First-principles data

α-cristobalite SiO2(101) with a single-silanol density of 4.9 nm⁻², loss peak (mostly the O-H stretch of weakly hydrogen-bonded OH bonded to Si; the lower in wavenumber of 2 such) in the infrared difference spectrum (after less before, reacting groups only, field normal to the surface, 20 cm-1 line width) of the step O-H* + Hf(OMe)4 → O-Hf(OMe)3* + MeOH, in-plane cell area of 1.6 nm² by r2SCAN+rVV10 (remark: such values missed their lab check in r2SCAN+rVV10; the product may have lower forms) -> harmonic frequency 3697 cm^-1